{"formula": "diamond cubic Si", "case": "Al–N defect pair (Al_Si–N_Si), charge -1, spin 1/2, about Cs symmetry, nucleus: Si with 4 Si at 2.33 to 2.35 Å, 2.33 Å from the atom with the most spin", "xc": "PBEsol on HSE06 geometries", "spin-up minus spin-down electron count in the atom's Voronoi cell [electrons]": 0.026}
{"formula": "alpha-quartz SiO2", "sg": "P3_221", "case": "Al–Cu defect pair (Al_Si–Cu_i), charge +1, spin 1/2, about C1 symmetry, nucleus: Cu with 3 O at 1.86 to 1.99 Å, part of the defect and with the most spin", "xc": "HSE06 hybrid DFT", "spin-up minus spin-down electron count in the atom's Voronoi cell [electrons]": 0.765, "s-orbital spin population in the atom's PAW sphere [electrons]": 0.016, "PAW-sphere p spin population of the atom [electrons]": 0.003, "d contribution to the site's PAW-sphere spin magnetisation [electrons]": 0.745}
{"formula": "4H-SiC", "sg": "P6_3mc", "case": "Cl–vacancy defect pair (Cl_C–V_Si), 4H polytype, charge +1, spin 1, on the hexagonal site of Si and the quasi-cubic site of C, about Cs symmetry, nucleus: Si with 4 C at 1.83 to 1.91 Å, 1.83 Å from the atom with the most spin, mean of 2 alike", "xc": "r2SCAN on HSE06 geometries", "spin-up minus spin-down electron count in the atom's Voronoi cell [electrons]": -0.001}
{"formula": "zircon-type HfSiO4", "case": "vacancy–H defect pair (V_O–H_i), charge 0, spin 1/2, about Cs symmetry, nucleus: Hf with 7 O at 2.12 to 2.25 Å, with the most spin", "xc": "r2SCAN on HSE06 geometries", "remark": "this charge is never the stable one", "spin-up minus spin-down electron count in the atom's Voronoi cell [electrons]": 0.301}
{"formula": "wurtzite GaN", "case": "Cu at the Ga position, charge -1, spin 1/2, about Cs symmetry, nucleus: Cu with 4 N at 1.96 to 2.05 Å, part of the defect and with the most spin", "xc": "DD-PBE0 on HSE06 geometries", "spin-up minus spin-down electron count in the atom's Voronoi cell [electrons]": 0.675}
{"formula": "zinc-blende InP", "sg": "F-43m", "case": "interstitial P, charge 0, spin 1/2, about Cs symmetry, nucleus: P with 4 In at 2.53 to 2.56 Å, 4.93 Å from the atom with the most spin, mean of 2 alike", "xc": "HSE06 hybrid DFT", "spin-up minus spin-down electron count in the atom's Voronoi cell [electrons]": 0.027, "s-orbital spin population in the atom's PAW sphere [electrons]": 0.003, "PAW-sphere p spin population of the atom [electrons]": 0.014}
{"formula": "monoclinic HfO2", "sg": "P2_1/c", "case": "Li interstitial, charge 0, spin 1/2, about C1 symmetry, nucleus: Hf with 7 O at 2.05 to 2.23 Å, 3.3 Å from the atom with the most spin", "xc": "PBEsol on HSE06 geometries", "remark": "this charge is never the stable one", "spin-up minus spin-down electron count in the atom's Voronoi cell [electrons]": 0.038}
{"formula": "cubic Y2O3", "sg": "Ia-3", "case": "F on O's site, charge 0, spin 1/2, about C1 symmetry, nucleus: Y with 6 O at 2.24 to 2.37 Å, 3.67 Å from the atom with the most spin", "xc": "PBEsol on HSE06 geometries", "remark": "this charge is never the stable one", "spin-up minus spin-down electron count in the atom's Voronoi cell [electrons]": 0.121}
{"formula": "hexagonal La2O3", "sg": "P-3m1", "case": "vacancy of O, charge +1, spin 1/2, on the O site with 6 La at a mean 2.73 Å, about D3d symmetry, nucleus: La with 6 O at 2.30 to 2.72 Å, with the most spin, mean of 6 alike", "xc": "PBEsol on HSE06 geometries", "spin-up minus spin-down electron count in the atom's Voronoi cell [electrons]": 0.121}
{"formula": "β-Si3N4", "case": "Ta interstitial, charge -2, spin 1/2, about C1 symmetry, nucleus: Si with 4 N at 1.83 to 1.93 Å, 2.85 Å from the atom with the most spin", "xc": "PBEsol on HSE06 geometries", "remark": "a lower, rearranged state exists", "spin-up minus spin-down electron count in the atom's Voronoi cell [electrons]": 0.016}
{"formula": "beta-Ga2O3", "case": "Ge–vacancy defect pair (Ge_Ga–V_Ga), charge -1, spin 1/2, on the Ga site with 4 O at a mean 1.84 Å and the Ga site with 4 O at a mean 1.84 Å, about Cs symmetry, nucleus: Ga with 4 O at 1.83 to 1.87 Å, 4.14 Å from the atom with the most spin, mean of 2 alike", "xc": "DD-PBE0 on HSE06 geometries", "remark": "this charge is never the stable one", "spin-up minus spin-down electron count in the atom's Voronoi cell [electrons]": 0.000}
{"formula": "α-Al2O3", "sg": "R-3c", "case": "Cu on Al's site, charge -1, spin 1/2, about C1 symmetry, nucleus: Cu with 6 O at 1.92 to 2.16 Å, part of the defect and with the most spin", "xc": "HSE06 hybrid DFT", "spin-up minus spin-down electron count in the atom's Voronoi cell [electrons]": 0.783, "s-orbital spin population in the atom's PAW sphere [electrons]": 0.007, "d contribution to the site's PAW-sphere spin magnetisation [electrons]": 0.783}
{"formula": "zincite (ZnO)", "case": "Ag at the Zn position, charge +1, spin 1, about Cs symmetry, nucleus: Ag with 4 O at 2.08 to 2.13 Å, part of the defect and with the most spin", "xc": "HSE06 hybrid DFT", "spin-up minus spin-down electron count in the atom's Voronoi cell [electrons]": 0.604, "s-orbital spin population in the atom's PAW sphere [electrons]": -0.013, "PAW-sphere p spin population of the atom [electrons]": 0.010, "d contribution to the site's PAW-sphere spin magnetisation [electrons]": 0.587, "f-orbital spin population in the atom's PAW sphere [electrons]": 0.001}
{"formula": "zinc-blende SiGe", "case": "Fe interstitial, an ordered alloy, charge 0, spin 1, about Td symmetry, nucleus: Si with 4 Ge at 2.40 Å, 6.05 Å from the atom with the most spin, mean of 12 alike", "xc": "r2SCAN on HSE06 geometries", "spin-up minus spin-down electron count in the atom's Voronoi cell [electrons]": -0.001}
{"formula": "zinc-blende GaP", "sg": "F-43m", "case": "vacancy of Ga, charge 0, spin 3/2, about Td symmetry, nucleus: Ga with 4 P at 2.36 to 2.38 Å, 2.36 Å from the atom with the most spin, mean of 12 alike", "xc": "r2SCAN on HSE06 geometries", "spin-up minus spin-down electron count in the atom's Voronoi cell [electrons]": 0.013}
{"formula": "zinc-blende GaAs", "sg": "F-43m", "case": "interstitial N, charge 0, spin 1/2, about C2v symmetry, nucleus: Ga with 4 As at 2.41 to 2.44 Å, 2.41 Å from the atom with the most spin, mean of 2 alike", "xc": "PBEsol on HSE06 geometries", "spin-up minus spin-down electron count in the atom's Voronoi cell [electrons]": 0.009}